yttrium monocarbide (F-43m, cubic) | HSE | formation energy per atom 0.59 eV per atom
ScInAl₂O₆ (Cm, monoclinic) | DFT-LDA (remark: doubtful: it includes the strain energy of another functional's geometry) | formation energy per atom -3.09 eV per atom